Calculated properties

A (1 1 0)-oriented surface of weberite-type La₃O₇Ta was studied in r2SCAN meta-GGA, where its specific surface energy equals 1.01 J m⁻². The (100) surface of ZrMnFe in Amm2 was studied in r2SCAN meta-GGA, where its specific surface energy equals 2.22 J m⁻². Within r2SCAN meta-GGA, a (2 1 0)-oriented surface of orthorhombic ErNiSn in No. 62 (spin polarisation off) is found to have a specific surface energy of 1.33 J m⁻². Within DFT (PBEsol), a (1 0 2)-oriented surface of tetragonal BiGa₂Sb in No. 122 is found to have a specific surface energy of 0.48 J m⁻². Within r2SCAN meta-GGA, the (100) surface of MgRu4Si3 in P4/mmm is found to have a specific surface energy of 2.07 J m⁻². Within r²SCAN+rVV10, a (0001)-oriented surface of rhombohedral DyOSi in No. 166 is found to have a specific surface energy of 1.22 J m⁻². A (101̄2)-oriented surface of trigonal Cl₆Mn₂Tl in No. 162 was studied in r²SCAN+U+rVV10, where its specific surface energy equals 0.27 J m⁻². A (1 1 2)-oriented surface of triclinic LiNb₂O₅ in No. 1 was studied in r2SCAN meta-GGA (remark: may be polar), where its specific surface energy equals 0.91 J m⁻². A (1 1 0)-oriented surface of tetragonal MoO₆Sc₂ in No. 136 was studied in r2SCAN meta-GGA, where its specific surface energy equals 0.79 J m⁻². Within r2SCAN meta-GGA, the (021) surface of Cu2ZnGeTeS3 in Cm (remark: may be polar) is found to have a specific surface energy of 0.45 J m⁻². Within r2SCAN meta-GGA, the (213) surface of chalcopyrite ZnGeP2 in I-42d is found to have a specific surface energy of 1.00 J m⁻². A (1 1 1)-oriented surface of orthorhombic Ba₂N₃U in No. 67 was studied in r2SCAN meta-GGA, where its specific surface energy equals 0.54 J m⁻².